Calculated properties

beta-Ga2O3 (C2/m), Pt on Ga's site, charge -1, on the Ga site with 6 O at 1.94 to 2.07 Å, atom: O with 2 Ga at 1.79 to 1.86 Å, 2.7 Å from the defect | DFT-r2SCAN | Bader charge of O (ground state) -1.28 e | change in the Bader charge of O (from the perfect crystal) 0.02 e
otherwise uncovered (10-10) surface of InN, reaction SiH3* → SiH2* + H* (decomposition of an adsorbed fragment; the group's H moves to a surface N atom that is two bonds from its site, and its Si atom bonds to a surface In atom that is three or more bonds from its site) at two bonded surface atoms (In-H and N-SiH3), A = 1.61 nm² per surface cell | transition-state theory on RPBE//r2SCAN+rVV10 (remark: r2SCAN+rVV10 missed its lab check on barriers) | log10 of the rate constant of crossing the barrier in s⁻¹ (400 °C) 5.0 | log10 of the rate constant of crossing the barrier in s⁻¹ (550 °C) 6.4 | log10 of the rate constant of crossing the barrier in s⁻¹ (700 °C) 7.4
quartz (silica) (P3_221), v_O–C_Si complex, spin-polarized, total moment 0 μB at charge state 0 and 1 μB at charge state -1, not the lowest-energy structure but a metastable one at charge state -1 | DFT-r2SCAN (remark: from an extrapolated curve; such values missed their lab check) | relaxation energy (charge -1, from the geometry of charge 0) 1.90 eV
F-for-O substitution in amorphous Ga-Zn oxide with 1 Ga to every 1 Zn, on a threefold-coordinated O site with Ga neighbors at 1.85, 1.86 and 1.87 Å in the pristine host | DFT-r2SCAN (remark: a learned potential made the glass; not checked against measurements; one site in one model) | reaction energy of filling the O vacancy (negative if favourable) (from ½F2, charge 0 when empty and +1 when filled, Fermi level at the conduction band minimum) -4.05 eV | reaction energy of filling the O vacancy (negative if favourable) (from ½F2, charge +2 when empty and +1 when filled, Fermi level at the conduction band minimum) -5.33 eV
amorphous In-Ga oxide (In:Ga = 1:2), In atom (bonded to 6 O; 4.00 Å from the defect) at an O vacancy holding one H (charge -1; as H on metal; the missing O was bonded to 1 In and 2 Ga; nearest metals Ga at 1.8 Å, In at 2.1 Å, Ga at 2.4 Å, In at 3.0 Å and Ga at 3.6 Å) | HSE06 on r2SCAN geometries (remark: such values missed their lab check, which had only other elements; a learned potential made the glass; it may ionize in a larger cell; metals trap two of the electrons, and in HSE06 such forms are almost never as stable as charge +1) | quadrupole coupling C_Q of ¹¹⁵In -211 MHz
H⁺-coupled one-electron reduction of aqueous [TiOF(OH)3]²⁻ to [TiF(OH)4]²⁻ | r2SCAN-D4/SMD//B3LYP-D4 with 12 explicit outer waters (remark: the method's mean absolute error on like measurements is 0.30 V) | standard reduction potential vs SHE -1.13 V
(100)-oriented HfF4 surface, reaction Hf* + 4 F* + 4 iPrOH(g) → Hf vacancy + Hf(OiPr)4(g) + 4 HF(g) at a top Hf atom (originally bonded to 6 F), surface area of 1.52 nm² per cell | ωB97M-V//r2SCAN+rVV10 (remark: r2SCAN+rVV10 missed its lab check on which materials etch) | overall reaction energy per atom removed 5.32 eV
amorphous SiOₓ with x = 1.75 (modelled as Si40O70), reaction Si-O + HCl → Si-Cl + H-O of one molecule with one Si-O bond, at one 1.62 Å bond picked as typical, with the attacked Si bonded to 3 O and 1 Si, and the leaving O to 2 Si at an angle of 156° to the bond | rev-vdW-DF2 on r2SCAN+rVV10 geometries (remark: barely checked against measurements; the glass is a bond-switching model; probably about 0.2 eV too low, to judge by coupled cluster on molecules) | transition-state energy (relative to the free gas and the empty glass) 2.10 eV | activation barrier (from the molecule's lowest state beside the bond) 1.07 eV